Calculated properties

Y3IrAl3SnGe in P3, neutral C interstitial, 27-atom cell, from the pure elements | r2SCAN+SOC (remark: doubtful: it includes the strain energy of another functional's geometry) | defect formation enthalpy ΔH_f: 1.4 eV
orthorhombic C4Si3Ta in Amm2, #38, neutral Si vacancy (VSi) (site 1 of 2), 32-atom host supercell, chemical potentials taken from the elemental phases | r2SCAN+SOC (remark: doubtful: it includes the strain energy of another functional's geometry) | defect formation enthalpy ΔH_f: 2.4 eV
tetragonal germanium in P42/mnm, #136, neutral Ge vacancy (VGe) (site 2 of 2), 48-atom host supercell, chemical potentials taken from the elemental phases | r²SCAN (remark: doubtful) | defect formation enthalpy ΔH_f: 3.2 eV
trigonal Ge3NiPt2Ti3 in P3m1, #156, neutral Ti vacancy (VTi) (next to 6 Ge, 3 Ni and 1 Pt), 36-atom host supercell, chemical potentials taken from the elemental phases | rev-vdW-DF2 (remark: doubtful: it includes the strain energy of another functional's geometry) | defect formation enthalpy ΔH_f: 4.3 eV
orthorhombic Al3CaFe2 in Cmcm, #63, neutral interstitial N atom (N_i), 24-atom host supercell, chemical potentials taken from the elemental phases | PBEsol | defect formation enthalpy ΔH_f: -1.5 eV
Ga4AlN2As3 in R3m, neutral As vacancy (site 2 of 3), 30-atom cell, from the pure elements | PBEsol (remark: doubtful: it relaxed to a cell whose proportions differ from the given one's by over 8%) | defect formation enthalpy ΔH_f: 1.5 eV
Ta3Ge2 in P4/mbm, neutral Ge vacancy, 30-atom cell, Ge-rich | HSE06 (remark: doubtful: it includes the strain energy of another functional's geometry) | defect formation enthalpy ΔH_f: 1.4 eV
triclinic Ba2Cl2NiO10Te4 in P-1, #2, neutral O vacancy (VO) (site 1 of 5), 38-atom host supercell, chemical potentials taken from the elemental phases | r2SCAN+rVV10 (remark: doubtful: it includes the strain energy of another functional's geometry) | defect formation enthalpy ΔH_f: 3.0 eV
tetragonal Al3InSr2Zn4 in P-4m2, #115, neutral Al vacancy (VAl) (4-fold site), 30-atom host supercell, chemical potentials taken from the elemental phases | BEEF-vdW (remark: doubtful: it includes the strain energy of another functional's geometry) | defect formation enthalpy ΔH_f: 1.0 eV
cubic La2MgZn in Fm-3m, #225, neutral Zn antisite on the Mg site (ZnMg), 32-atom host supercell, chemical potentials taken from the elemental phases | r²SCAN | defect formation enthalpy ΔH_f: -0.6 eV
monoclinic Cd2SnTe5Zn2 in Cm, #8, neutral Zn antisite on the Cd site (ZnCd), 30-atom host supercell, chemical potentials taken from the elemental phases | PBEsol+D3 (remark: doubtful: it includes the strain energy of another functional's geometry) | defect formation enthalpy ΔH_f: 0.3 eV
orthorhombic Pt2Ta in Immm, #71, neutral Ta vacancy (VTa), 27-atom supercell, Ta-rich conditions | WC (remark: doubtful: it includes the strain energy of another functional's geometry) | defect formation enthalpy ΔH_f: 4.0 eV
orthorhombic Al4As2PSb in Amm2, #38, neutral P antisite on the Al site (PAl) (next to 2 As and 2 P), 32-atom host supercell, chemical potentials taken from the elemental phases | WC (remark: doubtful: it includes the strain energy of another functional's geometry) | defect formation enthalpy ΔH_f: 2.6 eV
tetragonal C5HfZr4 in I4/mmm, #139, neutral Zr antisite on the Hf site (ZrHf), 50-atom host supercell, chemical potentials taken from the elemental phases | PET-MAD-S 1.6 (machine-learned potential) | defect formation enthalpy ΔH_f: 0.1 eV
monoclinic lanthanum orthoniobate in P21, #4, neutral O vacancy (VO) (site 1 of 4), 24-atom host supercell, chemical potentials taken from the elemental phases | HSE06 | defect formation enthalpy ΔH_f: 5.7 eV
orthorhombic AlGd3O6 in Cmc21, #36, neutral interstitial Cu atom (Cu_i), 40-atom host supercell, chemical potentials taken from the elemental phases | r²SCAN (remark: doubtful: it includes the strain energy of another functional's geometry) | defect formation enthalpy ΔH_f: 4.8 eV
trigonal S2Se6Sn3Ti in P3m1, #156, neutral Ti antisite on the Sn site (TiSn) (site 2 of 3), 36-atom host supercell, chemical potentials taken from the elemental phases | rVV10 | defect formation enthalpy ΔH_f: -2.0 eV
hexagonal AlCo6Ta in P-6m2, #187, neutral interstitial H atom (H_i), 24-atom host supercell, chemical potentials taken from the elemental phases | AM05 (remark: doubtful: it includes the strain energy of another functional's geometry) | defect formation enthalpy ΔH_f: -0.4 eV
monoclinic SSe5Sn2Ta in Cm, #8, neutral interstitial F atom (F_i), 27-atom host supercell, chemical potentials taken from the elemental phases | HSE06+D3(BJ) (remark: doubtful: it includes the strain energy of another functional's geometry) | defect formation enthalpy ΔH_f: -1.7 eV
Sc3InN4 in Cmmm, neutral Sc vacancy (site 2 of 3), 32-atom cell, from the pure elements | SevenNet-l3i5 (machine-learned potential) | defect formation enthalpy ΔH_f: 7.2 eV
monoclinic Pb4S5Sn in C2/m, #12, neutral S vacancy (VS) (site 3 of 3), 30-atom host supercell, chemical potentials taken from the elemental phases | PET-OMAD-S (machine-learned potential) (remark: doubtful: it includes the strain energy of another functional's geometry) | defect formation enthalpy ΔH_f: 2.1 eV
orthorhombic CSi3 in Cmcm, #63, neutral Si vacancy (VSi) (next to 2 C), 32-atom supercell, C-rich conditions | LDA (remark: doubtful: it includes the strain energy of another functional's geometry) | defect formation enthalpy ΔH_f: 3.8 eV
ScCu3Ga2 in P63/mmc, neutral H interstitial, 36-atom cell, from the pure elements | HSE06 (remark: doubtful: it includes the strain energy of another functional's geometry) | defect formation enthalpy ΔH_f: -0.2 eV
CrRh4Ga3 in R-3m, neutral Ga vacancy (14-fold site), 32-atom cell, from the pure elements | PET-OMat-S (machine-learned potential) | defect formation enthalpy ΔH_f: 2.1 eV
orthorhombic Mo3S4Te4W in Pmm2, #25, neutral Mo vacancy (VMo) (next to 2 S and 4 Te), 24-atom host supercell, chemical potentials taken from the elemental phases | LDA (remark: doubtful: it includes the strain energy of another functional's geometry) | defect formation enthalpy ΔH_f: 4.1 eV
hexagonal Ag2Al3Sr in P6/mmm, #191, neutral Al vacancy (VAl), 36-atom host supercell, chemical potentials taken from the elemental phases | WC (remark: doubtful: it includes the strain energy of another functional's geometry) | defect formation enthalpy ΔH_f: 1.4 eV
tetragonal GeLaZr in P4/nmm, #129, neutral interstitial La (La_i), 24-atom host supercell, chemical potentials taken from the elemental phases | r²SCAN | defect formation enthalpy ΔH_f: 1.7 eV
monoclinic KCN4HO5 in Cc, #9, neutral N vacancy (VN) (site 3 of 4), 24-atom host supercell, chemical potentials taken from the elemental phases | vdW-DF2 | defect formation enthalpy ΔH_f: 1.4 eV
hexagonal Al2Pt3Sc in P63/mmc, #194, neutral Pt antisite on the Sc site (PtSc), 48-atom host supercell, chemical potentials taken from the elemental phases | rMS-RPBEl (remark: doubtful: it includes the strain energy of another functional's geometry) | defect formation enthalpy ΔH_f: 3.3 eV
orthorhombic NiO4Zn2 in Imma, #74, neutral O vacancy (VO) (next to 2 Ni and 2 Zn), 28-atom host supercell, chemical potentials taken from the elemental phases | r²SCAN | defect formation enthalpy ΔH_f: 1.6 eV
trigonal Ag8CuIn3 in P3m1, #156, neutral Ag vacancy (VAg) (site 6 of 8), 48-atom host supercell, chemical potentials taken from the elemental phases | r²SCAN (remark: doubtful: the cells may differ in a second way, such as a distortion that only some of them made, so their differences needn't come from the stated change) | defect formation enthalpy ΔH_f: 0.5 eV
rhombohedral C2HfTaV in R3m, #160, neutral Ta antisite on the Hf site (Ta_Hf), 35-atom host supercell, chemical potentials taken from the elemental phases | PBEsol | defect formation enthalpy ΔH_f: -0.1 eV